Q: What does r2SCAN+rVV10 give for MgB₂(0001) [P6/mmm] on top of Ru(0001) [P6₃/mmc], coincidence cell 2?
A: The work of separation is 5.62 J m⁻², the minimum interfacial distance is 2.05 Å and the work function difference (film minus the substrate) is 0.832 eV.

Q: What does r2SCAN+rVV10 give for GaSe(0001) [P6₃/mmc] on top of HfS₂(0001) [P-3m1]?
A: The work of separation is 0.290 J m⁻², the minimum interfacial distance is 3.71 Å and the interface dipole is -0.0321 eV.